Computed values

trigonal Mo2SSe2Te (space group P3m1, no. 156), Br atom occupying a Se lattice site (site 1 of 2), on 1 of 8 sublattice sites by r²SCAN+D3(BJ) => ΔE_sub 1.1 eV
Al4HfZrC5 (space group Cm), Sn substituting for Al (site 1 of 4), 1 in 12 by PBE (remark: doubtful) => ΔE_sub 2.0 eV
chalcopyrite zinc germanium arsenide (space group I-42d, no. 122), P atom occupying an As lattice site, on 1 of 16 sublattice sites by MACE-MPA-0 (machine-learned potential) => ΔE_sub -0.1 eV
monoclinic ordered W0.5Mo0.5Si2 (space group P2, no. 3), Ge atom occupying a Si lattice site (site 4 of 8), on 1 of 24 sublattice sites by PBEsol (remark: doubtful: it includes the strain energy of another functional's geometry) => ΔE_sub 0.8 eV
L12 Pt3In (space group Pm-3m, no. 221), Cd atom occupying an In lattice site, on 1 of 8 sublattice sites by optB88-vdW (remark: doubtful: it includes the strain energy of another functional's geometry) => ΔE_sub 0.7 eV
tetragonal ordered AlP0.6As0.4 (space group I-4m2, no. 119), Zn atom occupying an Al lattice site (next to 4 As), on 1 of 25 sublattice sites by PET-MAD-S 1.6+D3(BJ) (machine-learned potential) => ΔE_sub 1.0 eV
TaNbSi2C4 (space group P3m1), Ga substituting for Si (site 1 of 2), 1 in 8 by PW91 (remark: doubtful: it includes the strain energy of another functional's geometry) => ΔE_sub 0.7 eV
alpha′-Ag3In (space group Pm-3m), Pb substituting for Ag, 1 in 24 by PBEsol (remark: doubtful) => ΔE_sub 0.7 eV
rhombohedral ordered Ge0.9Si0.1 (space group R3m, no. 160), Sb atom occupying a Ge lattice site (site 4 of 9), on 1 of 36 sublattice sites by LDA (remark: doubtful) => ΔE_sub 0.8 eV
monoclinic ordered Ge0.25Si0.75O2 (space group C2, no. 5), Sb atom occupying a Si lattice site (site 1 of 2), on 1 of 12 sublattice sites by r2SCAN => ΔE_sub 6.9 eV
rhombohedral nickel monoaluminide (space group R-3m, no. 166), Au atom occupying a Ni lattice site, +1.6% (0001) biaxial strain ({111} of the parent cubic lattice), 1 out of 16 replaced by PBEsol (remark: doubtful: it includes the strain energy of another functional's geometry) => ΔE_sub 0.2 eV
Pt8In2As (space group P4/mmm), Sn substituting for In, 1 in 8 by r2SCAN => ΔE_sub 0.2 eV
tetragonal Ti3CrN4 (space group P4/mmm, no. 123), C atom occupying a N lattice site (next to 6 Ti), on 1 of 16 sublattice sites by PET-OMat-S (machine-learned potential) => ΔE_sub 1.6 eV
tetragonal ordered Ru2As0.5P0.5 (space group P4mm, no. 99), Ge atom occupying an As lattice site, on 1 of 4 sublattice sites by r2SCAN => ΔE_sub 0.1 eV
monoclinic ordered Si2.5Ge0.5C2 (space group Cm, no. 8), P atom occupying a Si lattice site (site 3 of 5), on 1 of 15 sublattice sites by PBEsol => ΔE_sub 1.3 eV
AuIn2 (space group Fm-3m), Pd substituting for Au, 1 in 8 by r2SCAN (remark: doubtful) => ΔE_sub -0.5 eV
rhombohedral Zr3Si3N8 (space group R3, no. 146), B atom occupying a Si lattice site, on 1 of 6 sublattice sites by PBE => ΔE_sub 1.6 eV
rhombohedral Pb2CGe (space group R3m, no. 160), B atom occupying a C lattice site, on 1 of 7 sublattice sites by PET-OMAD-S (machine-learned potential) => ΔE_sub -1.4 eV
monoclinic ordered Ge1.5Si1.5N4 (space group C2, no. 5), Al atom occupying a Ge lattice site (site 1 of 2), on 1 of 6 sublattice sites by SCAN (remark: doubtful: it includes the strain energy of another functional's geometry) => ΔE_sub -1.6 eV
tetragonal Zr3GeO8 (space group I-42m, no. 121), Ta atom occupying a Zr lattice site (4-fold site), on 1 of 6 sublattice sites by PBEsol => ΔE_sub 3.3 eV
TiSnSe4 (space group P3m1), As substituting for Se (site 3 of 4), 1 in 16 by r²SCAN+D3(BJ) (remark: doubtful) => ΔE_sub 1.7 eV
hexagonal WTiSe2Te2 (space group P-6m2, no. 187), S atom occupying a Te lattice site, on 1 of 8 sublattice sites by rev-vdW-DF2 => ΔE_sub -1.2 eV
HfZr4N5 (space group C2/m), C substituting for N (site 1 of 3), 1 in 15 by MACE-MPA-0 (machine-learned potential) => ΔE_sub 1.3 eV
hexagonal RhCo (space group P-6m2, no. 187), Fe atom occupying a Co lattice site, on 1 of 18 sublattice sites by PET-OMat-S (machine-learned potential) => ΔE_sub -0.1 eV